| crystal | space group | system | theory | result |
|---|---|---|---|---|
| Sn₄CuNi₂Co | P3m1 | - | AM05 | density of electronic states g(E) within roughly 0.2 eV on either side of the Fermi level 0.596 states/eV per atom |
| ZrSrSb₂ | R-3m | - | rVV10 | density of electronic states g(E) within roughly 0.2 eV on either side of the Fermi level 0.244 states/eV per atom; avg. Fermi velocity v_F 5.509 10⁵ m/s |
| TaAu₂Se | R-3m | - | vdW-DF3-opt2 | density of electronic states g(E) within roughly 0.2 eV on either side of the Fermi level 0.590 states/eV per atom; avg. Fermi velocity v_F 4.038 10⁵ m/s |
| Np2Rh2Sn | P4/mbm | +3% uniaxial strain along [001], other dimensions held | TASK | density of electronic states g(E) within roughly 0.2 eV on either side of the Fermi level 1.078 states/eV per atom; spin polarisation of the electronic states near the Fermi level 66.82 %; largest on-site spin moment 3.887 μB |
| NbWGe2Si2 | C2/m | -0.8% biaxial strain in the (001) plane | revTPSS | density of electronic states g(E) within roughly 0.2 eV on either side of the Fermi level 0.265 states/eV per atom |
| PdIrNi2Ge2 | P-6m2 | - | HSE | density of electronic states g(E) within roughly 0.2 eV on either side of the Fermi level 0.427 states/eV per atom |
| PtCu₄Ag₂ | Imm2 | - | SOGGA | density of electronic states g(E) within roughly 0.2 eV on either side of the Fermi level 0.331 states/eV per atom |
| Al₂PdF₅ | P4/mmm | - | OFR2 | density of electronic states g(E) within roughly 0.2 eV on either side of the Fermi level 0.067 states/eV per atom |